Calculations on PdWTe4 (space group P-3m1) with SevenNet-0 (machine-learned potential) (remark: doubtful: it includes the strain energy of another functional's geometry) yield an E_f of -0.24 eV per atom.